| Formula | Space group | Case | Method | Remark | Result |
|---|---|---|---|---|---|
| L12 TiPt3 | - | - | r²SCAN | - | G 117 GPa; Young's modulus (Y) 306 GPa |
| (10-13)-oriented Ce3Al4Si6 surface | No. 164 | - | r²SCAN | - | work function 3.51 eV |
| (221)-oriented Ti6ZnSb surface | No. 200 | - | GGA-PBEsol | - | surface formation energy 1.96 J m⁻² |
| FeCo3 | Pm-3m | - | r²SCAN | - | formation energy -0.01 eV atom⁻¹ |
| SrSc2Pt3 | Pnma | (001) surface | r²SCAN | - | surface formation energy 1.00 J m⁻² |
| (11-20)-oriented GaSnS3 surface | No. 162 | - | r2SCAN+rVV10 | - | surface formation energy 0.21 J m⁻² |
| (110)-oriented Sc3Ni6Ge2 surface | No. 229 | - | the study of adsorption in HSE06+D4 (starting from r2SCAN's structures) | on one of two sides that nearly tie | HSE06-D4 adsorption energy of CH3 -0.54 eV; ΔΔE_ads(H − CH3) with the D4-corrected HSE06 hybrid functional -0.99 eV |
| Ca2InTaO6 | No. 14 | - | HSE | - | calculated band gap Eg 5.69 eV |